With DFT-HSE06, we obtain for H at an interstitial site next to a F-for-O substitution (H_{i}–F_{O}) in rhombohedral LaAlO3 (lowest-energy configuration for each charge state) (remark: rough, as the host's stress is far from linear; the pair may not be bound; not checked against measurements) a linear pressure coefficient of ε(+2/0) − E_VBM of 11 meV/GPa and a pressure coefficient of the energy separation from the (+2/0) level up to the CBM of -20 meV/GPa.

With DFT-HSE06, we obtain for interstitial O next to interstitial O in α-quartz SiO2 (P3221) (in its lowest form at each charge) (remark: depends on the cell's size; not checked against measurements) a linear pressure coefficient of ε(0/-1) − E_VBM of 2 meV/GPa and a pressure coefficient of the energy separation from the (0/-1) level up to the CBM of 104 meV/GPa.